DFT results

Calculations on uranium silicide (USi₂) (I4₁/amd) with HSEsol yield a density of states within about 0.2 eV of the Fermi level of 0.666 states/eV per atom.
With DFT-HSE06, we obtain for Bi substituting for Sb in Ca4Sb2S (I-42d) (1 in 8) a calculated widest gap near the Fermi level of 1.596 eV and a calculated gap between filled and empty levels of 1.596 eV.